Crystal	Space group	Case	Theory	Heat of formation [eV atom⁻¹]	experiment
monoclinic Li47MoO24	Pm, no. 6	-	r2SCAN meta-GGA	-1.8	-
CoSe	R3m	-	DFT (PBEsol)	-0.3	CoSe (P63/mmc): formation enthalpy -14.6 kcal/mol (298 K)
monoclinic ordered In0.5Al0.5S	C2/c, no. 15	-	r2SCAN+rVV10	-0.9	-
triclinic PtIn7V7O28(SO4)	P1, no. 1	-	r2SCANh	-2.1	-
rhombohedral Ba8NiPt7Si8	R3, no. 146	-	r2SCAN meta-GGA	-1.0	-
hexagonal Ti3Nb3Pb2B	P-62m, no. 189	-	DFT (PBEsol)	-0.2	-
KSn30TcSe32	P1	-	r2SCAN+rVV10	-0.5	-
orthorhombic Te2SO7	Pmn2_1, no. 31	-	r2SCAN+rVV10	-1.3	-
monoclinic Co3Ni2Pt	C2, no. 5	-	r2SCAN meta-GGA	0.0	-
monoclinic Mg4Hf12N16H	Cm, no. 8	non-spin-polarized	r2SCAN meta-GGA	-1.7	-
tetragonal Zn5OS4	I-4, no. 82	-	r2SCAN meta-GGA	-1.1	-
tetragonal Na3SrNb4O12	P4_2mc, no. 105	-	r2SCAN meta-GGA	-2.9	-
monoclinic LiMgCd3InO6	C2, no. 5	-	r2SCAN meta-GGA	-1.7	-
La2AlRhO6	R-3	-	r2SCAN meta-GGA	-3.0	-
triclinic Cu2Ga2W3MoO16	P1, no. 1	-	HSEsol	-1.9	-
triclinic PdHf11O24	P1, no. 1	-	r2SCAN meta-GGA	-3.5	-